DFT results

Within r2SCAN+rVV10, (2×2)-O/Ru(0001) (1/4 ML O, hcp) with an additional 4.0 Cl nm⁻² adsorbed (in-plane supercell area: 1.01 nm2) (remark: a rebuilt layer, which a real surface needn't reach; from a provisional projection) is found to have a mean ICOHP for Cl-Ru pairs where the added Cl binds to 3 Ru of -1.77 eV and a ⟨ICOBI⟩(Cl–Ru), added Cl, CN_Ru = 3 of 0.26.